Computed values

Task: estimate the r2SCAN+rVV10 result for the tetragonal Ir₃Si (001)/tetragonal SrTiN₂ (001) interface (remark: this method failed a lab check: work of separation).
Answer: work per unit area to separate the interface into two free surfaces 2.19 J m⁻²

Q: What does r2SCAN+rVV10 give for Mo (110) deposited on LaPO₄ (010) (remark: this method failed a lab check: a work of adhesion's change between two substrates)?
A: The reversible work per unit area to separate the interface into two free surfaces is 0.97 J m⁻², the Wad (capped at 2γ_metal) is 0.97 J m⁻² and the Young's contact angle is 136 deg.

Q: What does r2SCAN+rVV10 give for In (101) deposited on O-ended PtCoO₂ (0001)?
A: The interfacial distance is 2.11 Å.

Task: estimate the r2SCAN+rVV10 with HSE06 band edges result for a film of SiO₂ (100) (P4₁2₁2) on rhombohedral BaTiO₃ (11-20).
Answer: valence band offset Ev(SiO₂) − Ev(BaTiO₃) -1.58 eV and conduction band offset Ec(SiO₂) − Ec(BaTiO₃) 2.31 eV

Task: estimate the r2SCAN+rVV10 result for the cubic Li₂Te (111)/monoclinic In₆S₇ (001) interface.
Answer: work per unit area to separate the interface into two free surfaces 0.31 J m⁻², shortest film–substrate distance 2.42 Å and interfacial dipole shift -0.61 eV

Q: What does r2SCAN with HSE06 band edges give for Ta2Si on ZnO(0001) (remark: this method failed its lab check)?
A: The electron barrier height is -0.75 eV and the hole barrier height is 3.25 eV.

Task: estimate the r2SCAN+rVV10 result for Fm-3m ZrN(100) on P42/mnm TaO2(110).
Answer: work per unit area to separate the interface into two free surfaces 1.77 J m⁻² and shortest film–substrate distance 2.10 Å

Q: What does r2SCAN give for NiGa on BP (001)?
A: The interface energy per unit area is 1.15 J m⁻².